First-principles data

According to HSE06 (partly with r2SCAN force constants) + T-matrix and Boltzmann transport, Mo on Al's site in wurtzite AlN (P63mc) (charge +3, no free-carrier scattering, 1e20 defects/cm³, averaged over directions) (remark: the same calculation in r2SCAN missed its lab check on dopants that give free carriers; the defect's scattering is probably a little low; from a small supercell, whose images affect the defect strongly) has a κ_L reduction at room temperature of 65 % and an added lattice thermal resistivity Δ(1/κ_L) at room temperature of 5.4 m K/kW.